- ordered GaSe0.375S0.625 (space group #1), neutral missing Ga atom (v(Ga)) (site 3 of 8), relative to the pure elements, supercell of 32 atoms: HSE06+D3(BJ) (remark: doubtful: it includes the strain energy of another functional's geometry) defect formation energy 3.2 eV
- InGa2Al3Sb6 (space group #8), neutral H interstitial (H(i)), relative to the pure elements, supercell of 36 atoms: DFT-r2SCAN (remark: doubtful) defect formation energy 1.5 eV
- YPd3Al2 (space group #194), neutral missing Pd atom (v(Pd)) (4-fold site), relative to the pure elements, supercell of 36 atoms: DFT-r2SCAN defect formation energy 2.2 eV
- In5N2PAs2 (space group Imm2), neutral In vacancy (next to 2 As and 2 P), 30-atom cell, from the pure elements: vdW-DF2 (remark: doubtful: it includes the strain energy of another functional's geometry) defect formation energy 0.9 eV